Rh3Cu2 in R-3m, No. 166 by PET-OMAD-S (machine-learned potential) -> K0 228 GPa
Ga4N3P in R3m by DFT-r2SCAN -> average volume per atom 13.4 Å3/atom
Cs2LiMnCl6 in Fm-3m, No. 225 by WC -> near-Fermi-level density of states (DOS, window half-width ≈ 0.2 eV) 0.342 states/eV per atom, electron spin polarization in an energy window around EF 100 %, max. atomic spin moment ms 3.697 Bohr magnetons
LiGaSe2 in Pccm, No. 49, Pccm-ordered, unlike-pair fraction 50% by PET-OMat-S (machine-learned potential) (remark: doubtful: it includes the strain energy of another functional's geometry) -> formation energy per atom -0.81 eV/atom
VMnGa in I4mm, No. 107 by DFT-PBEsol -> a 2.962 Å, c-axis lattice parameter 8.428 Å, mass density 7.889 g/cc, average distance from each atom to its closest neighbor 2.450 Å
Rh3NiAl6 in Amm2, No. 38 by DFT-r2SCAN -> average volume per atom 13.4 Å3/atom
LaFCl2 in R3m, at 2 GPa by rev-vdW-DF2 -> me* 1.35 m_e
ordered NiGe0.5Si0.5 in P4/nmm, No. 129, biaxially strained by +3% in the (001) plane by DFT-r2SCAN -> average volume per atom 12.6 Å3/atom
CdHg3Mg4S2Se6 in Cm, +2% uniaxial strain along [010] by PBEsol+D3(BJ) -> mh* (harmonic average over directions) 0.228 m_e
MoTiCSi in R3m by DFT-r2SCAN -> a 3.073 Å, c-axis lattice parameter 19.15 Å, mass density 5.849 g/cc, average distance from each atom to its closest neighbor 2.245 Å, shortest Mo–neighbor distance in the first coordination shell 2.121 Å, maximum first-shell Mo–neighbour separation r_max 2.121 Å
La2FeCdO6 in R-3, No. 148 by DFT-HSE06 (remark: doubtful: the run may have ended in a false, metastable or unconverged electronic or spin state) -> theoretical energy band gap 2.30 eV
C10H10Cl4N2Pt in C2/m, No. 12, at 3 GPa by HISS -> theoretical minimum direct band gap 2.666 eV
Cd2GeSe4 in Ama2, No. 40 by DFT-PBEsol (remark: doubtful: it relaxed to a cell whose proportions differ from the given one's by over 8%) -> average volume per atom 26.9 Å3/atom
Mn2CoGe in P4/mmm, No. 123, biaxially strained by -3% in the (001) plane by HSE12 (remark: doubtful: it relaxed to a cell whose proportions differ from the given one's by over 8%) -> theoretical energy band gap 0.00 eV
1T-VSe2, at 0.5 GPa by optB88-vdW -> C12 17.92 GPa, C13 24.10 GPa, C33 47.93 GPa, C44 16.36 GPa, max. atomic spin moment ms 1.142 Bohr magnetons, Poisson's ratio νH in the Hill approximation 0.254
ordered W0.25Mo0.75Se2 in P-6m2, No. 187 by rev-vdW-DF2 -> average volume per atom 20.5 Å3/atom
Tl2GaAl2N5 in I-4m2, No. 119 by PET-OMat-S+D3(BJ) (machine-learned potential) -> modulus of rigidity (Hill average) 58.24 GPa, polycrystalline Young's modulus (Hill) 154.5 GPa, C11 262.8 GPa, C12 57.46 GPa, C13 123.0 GPa, C33 201.6 GPa
Ni3Tl2SeS in R3m, No. 160 by DFT-HSE06 (remark: doubtful: it includes the strain energy of another functional's geometry) -> formation energy per atom -0.34 eV/atom
MnFe2Ga3 in Cmmm by PET-OMat-S (machine-learned potential) (remark: without LO-TO splitting) -> ω_max(Γ) 258 cm⁻¹
BaCaAg2As2 in P-3m1, +0.75% uniaxial strain along [11-20] by DFT-r2SCAN -> theoretical energy band gap 0.22 eV
Co6Mn5Fe in C2/m, No. 12 by MACE-MPA-0 (machine-learned potential) -> formation energy per atom 0.03 eV/atom
Ag2CdGeS3Se in Cm, No. 8 by DFT-PBEsol -> theoretical minimum direct band gap 0.248 eV
CaLa3Pd2Si2 in P1, No. 1 by DFT-r2SCAN -> average volume per atom 25.9 Å3/atom
TiMnCrO6 in P312, No. 149 by SevenNet-l3i5 (machine-learned potential) (remark: not the ground state) -> average volume per atom 10.0 Å3/atom